TPSS predicts that tetragonal PdCo2Fe (space group No. 99) (remark: doubtful: it includes the strain energy of another functional's geometry) has a ΔEf of 0.03 eV atom⁻¹.
r²SCAN gives Cr2Br5 (space group C2/c) (remark: doubtful: it includes the strain energy of another functional's geometry) a ΔEf of -1.02 eV atom⁻¹.
GGA-PBEsol gives trigonal Zn3CdO4 (space group No. 156) a ΔEf of -1.34 eV atom⁻¹.
GGA-PBE gives rhombohedral HfPbH6 (space group No. 166) a ΔEf of 0.12 eV atom⁻¹.